First-principles data

Within WC, CrLi$_2$NaO$_4$ (I$\bar{4}$2m, #121) is found to have a near-Fermi-level density of states (DOS, window half-width ≈ 0.2 eV) of 0.510 states/eV per atom, a DOS spin polarization near E$_F$ of 100 % and a highest spin magnetic moment among all atomic sites of 0.900 Bohr magnetons.
Within HSE06, the (10$\bar{1}$0) facet of Ni$_3$Pd$_3$Ge$_2$Si (P$\bar{6}$2m, #189) (21.5 Å thick film) is found to have a near-Fermi-level density of states (DOS, window half-width ≈ 0.2 eV) of 0.207 states/eV per atom.
Within EV93, the (110) facet of CoRh (I4$_1$/amd, #141) (9.0 Å thick film) is found to have a near-Fermi-level density of states (DOS, window half-width ≈ 0.2 eV) of 1.335 states/eV per atom, a DOS spin polarization near E$_F$ of -33.48 % and a highest spin magnetic moment among all atomic sites of 2.094 Bohr magnetons.
The (101) facet of CuAg$_4$La$_5$ (P4/mmm, #123) (10.8 Å thick film) was studied in PBEsol, where its near-Fermi-level density of states (DOS, window half-width ≈ 0.2 eV) equals 1.050 states/eV per atom.
Within r2SCAN-L, the (001) surface of Ti2Rh (I4/mmm) (4.8 Å film) is found to have a near-Fermi-level density of states (DOS, window half-width ≈ 0.2 eV) of 1.625 states/eV per atom.
ThCr2Si2-type Fe2TbGe2 was studied in HSEsol (remark: doubtful: the run may have ended in a false, metastable or unconverged electronic or spin state), where its near-Fermi-level density of states (DOS, window half-width ≈ 0.2 eV) equals 0.906 states/eV per atom, its DOS spin polarization near E$_F$ equals -73.24 % and its highest spin magnetic moment among all atomic sites equals 6.099 Bohr magnetons.
The (110) surface of ScPdNiGa (F-43m) (10.9 Å film) was studied in HSE06, where its near-Fermi-level density of states (DOS, window half-width ≈ 0.2 eV) equals 0.478 states/eV per atom.
A slab model of the (001) surface of Bi$_2$SnBa (thickness: approx. 9 Å, indexing: ordered cell, substitution: P for outermost Bi) was studied in HSE06 (remark: doubtful: the cells may differ in a second way, such as a distortion that only some of them made, so their differences needn't come from the stated change), where its near-Fermi-level density of states (DOS, window half-width ≈ 0.2 eV) equals 0.494 states/eV per atom.
Mo$_3$V$_4$ (R$\bar{3}$m, #166) was studied in PBEsol, where its near-Fermi-level density of states (DOS, window half-width ≈ 0.2 eV) equals 0.847 states/eV per atom, its G$_H$ equals 68.83 GPa, its polycrystalline Young's modulus (Hill) equals 188.0 GPa, its elastic modulus C$_{11}$ equals 318.2 GPa, its elastic modulus C$_{12}$ equals 183.2 GPa and its elastic modulus C$_{13}$ equals 198.2 GPa.
Within HSE06, the (100) facet of IrV$_8$ (I4/mmm, #139) (13.3 Å thick film) is found to have a near-Fermi-level density of states (DOS, window half-width ≈ 0.2 eV) of 0.732 states/eV per atom.
Within PBEsol, the (001) facet of Nb$_2$Zr$_2$C$_3$ (C2/m, #12) (16.0 Å thick film) is found to have a near-Fermi-level density of states (DOS, window half-width ≈ 0.2 eV) of 0.528 states/eV per atom.
The (100) facet of Pd$_2$Mo (Cmcm, #63) (8.2 Å thick film) was studied in vdW-DF3-opt1, where its near-Fermi-level density of states (DOS, window half-width ≈ 0.2 eV) equals 1.284 states/eV per atom.
The (100) surface of Mg3Si2 (P43212) (5.2 Å film) was studied in PBEsol, where its near-Fermi-level density of states (DOS, window half-width ≈ 0.2 eV) equals 0.329 states/eV per atom.
Within PBEsol, the (11$\bar{2}$0) facet of SnInY (P3m1, #156) (4.6 Å thick film) is found to have a near-Fermi-level density of states (DOS, window half-width ≈ 0.2 eV) of 0.771 states/eV per atom.
Within r2SCAN, the (311) surface of BaBi3 (Pm-3m) (6.1 Å film) is found to have a near-Fermi-level density of states (DOS, window half-width ≈ 0.2 eV) of 0.374 states/eV per atom.
NiTi$_3$S$_6$ (R$\bar{3}$, #148) was studied in PBEsol, where its near-Fermi-level density of states (DOS, window half-width ≈ 0.2 eV) equals 0.360 states/eV per atom.
The (110) surface of La2O (P4/mmm) (5.1 Å film) was studied in r2SCAN+SOC, where its near-Fermi-level density of states (DOS, window half-width ≈ 0.2 eV) equals 0.812 states/eV per atom.
The (11-20) surface of Be2Zr (P6/mmm) (9.5 Å film) was studied in LDA, where its near-Fermi-level density of states (DOS, window half-width ≈ 0.2 eV) equals 1.000 states/eV per atom.
Within r2SCAN+SOC, the (110) surface of ZrCu2Ga (Fm-3m) (8.7 Å film) is found to have a near-Fermi-level density of states (DOS, window half-width ≈ 0.2 eV) of 0.404 states/eV per atom.
Within TASK, the (100) surface of NdRu2Ge2 (I4/mmm) (4.2 Å film) is found to have a near-Fermi-level density of states (DOS, window half-width ≈ 0.2 eV) of 0.955 states/eV per atom.
The (001) surface of Ti3Zn2O (P4132) (6.7 Å film) was studied in r2SCAN, where its near-Fermi-level density of states (DOS, window half-width ≈ 0.2 eV) equals 0.803 states/eV per atom.
Within r2SCAN+SOC, the (11-20) surface of La2BiS (R-3m) (10.9 Å film) is found to have a near-Fermi-level density of states (DOS, window half-width ≈ 0.2 eV) of 0.455 states/eV per atom.
Within r2SCAN+rVV10, Pd$_2$PtLa$_2$ (Immm, #71) is found to have a near-Fermi-level density of states (DOS, window half-width ≈ 0.2 eV) of 0.527 states/eV per atom.
Within PBEsol, the (110) facet of Co$_3$MoW$_2$ (Pmm2, #25) (6.4 Å thick film) is found to have a near-Fermi-level density of states (DOS, window half-width ≈ 0.2 eV) of 1.323 states/eV per atom.
The (001) surface of FrVTe2 (C2/c) (11.3 Å film) was studied in r2SCAN (remark: doubtful: the cell's symmetry or starting geometry may have kept it from a lower structure), where its near-Fermi-level density of states (DOS, window half-width ≈ 0.2 eV) equals 0.336 states/eV per atom and its DOS spin polarization near E$_F$ equals 100 %.
Within BEEF-vdW, Al$_2$CuRu$_3$ (P$\bar{3}$m1, #164) is found to have a near-Fermi-level density of states (DOS, window half-width ≈ 0.2 eV) of 1.103 states/eV per atom.
The (001) facet of NiIr$_2$Ge$_4$ (C2/m, #12) (11.1 Å thick film) was studied in PBEsol, where its near-Fermi-level density of states (DOS, window half-width ≈ 0.2 eV) equals 0.514 states/eV per atom.
Within HISS+SOC, the (101) surface of Ru2ZnAl3 (P4/mmm) (11.7 Å film) is found to have a near-Fermi-level density of states (DOS, window half-width ≈ 0.2 eV) of 0.171 states/eV per atom.
Within PBEsol, the (110) facet of In$_4$CuPd$_5$ (P4/mmm, #123) (6.8 Å thick film) (remark: doubtful) is found to have a near-Fermi-level density of states (DOS, window half-width ≈ 0.2 eV) of 0.437 states/eV per atom.
Within r2SCAN, the (110) facet of NiRu$_4$Y$_5$ (P4/mmm, #123) (9.5 Å thick film) (remark: doubtful) is found to have a near-Fermi-level density of states (DOS, window half-width ≈ 0.2 eV) of 0.878 states/eV per atom.
Within PBEsol, the (100) facet of TaHfVC$_3$ (I4mm, #107) (9.4 Å thick film) is found to have a near-Fermi-level density of states (DOS, window half-width ≈ 0.2 eV) of 0.395 states/eV per atom.
The (101) facet of Cu$_9$Ag (P4/m, #83) (12.2 Å thick film) was studied in r2SCAN+D3(BJ) (remark: doubtful), where its near-Fermi-level density of states (DOS, window half-width ≈ 0.2 eV) equals 0.284 states/eV per atom.